Within PBEsol on HSE06 geometries, the (Be_{B} + v_{N}) complex in h-boron nitride (at the measured lattice, charge -1, spin 1/2, about C2v symmetry, nucleus: B with 3 N at 1.43 to 1.44 Å, 2.47 Å from the atom with the most spin) is found to have an isotropic ¹¹B hyperfine coupling constant of 3.45 MHz, an axial part b of the boron-11 hyperfine tensor (where A∥ = a + 2b) of 3.80 MHz, a ¹¹B quadrupolar coupling constant C_Q of 3.26 MHz and an atomic spin population (Voronoi partitioning) of 0.052 electrons.